Simulation summary

At the harmonic transition-state theory on RPBE//rev-vdW-DF2 level, the reaction SiH2F* → SiH2* + F* on Si/Ti-terminated Ti5Si3(0001) (remark: the program warned about an electronic state; its magnetic state may differ from rev-vdW-DF2's; the barrier may be too low, as DFT didn't follow the whole path) shows a log10 k_fwd (s⁻¹) at 200 °C of 8.2, a log10 k_fwd (s⁻¹) at 300 °C of 9.1 and a log10 k_fwd (s⁻¹) at 400 °C of 9.7.

According to harmonic transition-state theory on optB88-vdW//rev-vdW-DF2, CH3NH* → CH3* + NH* on the Sc/Si-terminated ScSi(010) surface (lattice parameters c < a < b) (remark: the same calculation in rev-vdW-DF2 missed its lab check on barriers) has a log10 k_fwd (s⁻¹) at 200 °C of -4.7, a log10 k_fwd (s⁻¹) at 300 °C of -1.4 and a log10 k_fwd (s⁻¹) at 400 °C of 0.8.

According to harmonic transition-state theory on RPBE//rev-vdW-DF2, the reaction TiCl4* + SiCl3* → TiCl3* + SiCl4* on Si-terminated C49-TiSi2(021) (axes a < c < b) (remark: the path may rise further; only an estimate, as no saddle converged; further bonds break past the saddle) has a 200 °C forward rate constant per site at unit coverages, log10(k/s⁻¹) of 8.4, a 300 °C forward rate constant per site at unit coverages, log10(k/s⁻¹) of 9.0 and a 400 °C forward rate constant per site at unit coverages, log10(k/s⁻¹) of 9.5.

According to harmonic transition-state theory on optB88-vdW//rev-vdW-DF2, the surface reaction Ti(HI)NI_ads → TiNI_ads + HI_ads at the N/Ti-terminated (100) surface of TiN (remark: the same calculation in rev-vdW-DF2 missed its lab check on barriers) has a log10 k_fwd (s⁻¹) at 200 °C of 8.4, a log10 k_fwd (s⁻¹) at 300 °C of 9.1, a log10 k_fwd (s⁻¹) at 400 °C of 9.7 and a log10 of the reverse rate coefficient in s⁻¹ per surface site at 300 °C, for unit coverages of the reacting species of 12.4.

According to harmonic transition-state theory on optB88-vdW//rev-vdW-DF2, MoO(NH)(OH)_ads → MoO(OH)_ads + NH_ads on Mo2N(001) (β phase, Mo/N surface termination) (remark: the same calculation in rev-vdW-DF2 missed its lab check on barriers) has a log10 k_fwd (s⁻¹) at 200 °C of 4.2, a log10 k_fwd (s⁻¹) at 300 °C of 5.7, a log10 k_fwd (s⁻¹) at 400 °C of 6.7 and a log10 of the reverse rate coefficient in s⁻¹ per surface site at 300 °C, for unit coverages of the reacting species of 1.6.

According to harmonic transition-state theory on optB88-vdW//rev-vdW-DF2, the reaction C2H5* → CH3* + CH2* on N-terminated ε-TaN(10-11) (remark: the same calculation in rev-vdW-DF2 missed its lab check on barriers) has a log10 k_fwd (s⁻¹) at 200 °C of 1.6, a log10 k_fwd (s⁻¹) at 300 °C of 3.7, a log10 k_fwd (s⁻¹) at 400 °C of 5.3 and a log10 of the reverse rate coefficient in s⁻¹ per surface site at 300 °C, for unit coverages of the reacting species of -2.7.

At the harmonic transition-state theory on r2SCAN+rVV10//rev-vdW-DF2 level, the reaction CH2CC* → CHCC* + H* on Ru(10-15) (remark: the same calculation in rev-vdW-DF2 missed its lab check on barriers) shows a log10 k_fwd (s⁻¹) at 200 °C of 5.6, a log10 k_fwd (s⁻¹) at 300 °C of 7.0, a log10 k_fwd (s⁻¹) at 400 °C of 8.0 and a log10 of the reverse rate coefficient in s⁻¹ per surface site at 300 °C, for unit coverages of the reacting species of 6.2.

According to harmonic transition-state theory on r2SCAN+rVV10//rev-vdW-DF2, *CH2N → *HCN + *H on RuAl(100) (Al-terminated) (remark: the same calculation in rev-vdW-DF2 missed its lab check on barriers) has a log10 k_fwd (s⁻¹) at 200 °C of -4.4, a log10 k_fwd (s⁻¹) at 300 °C of -1.4, a log10 k_fwd (s⁻¹) at 400 °C of 0.7 and a log10 of the reverse rate coefficient in s⁻¹ per surface site at 300 °C, for unit coverages of the reacting species of 1.2.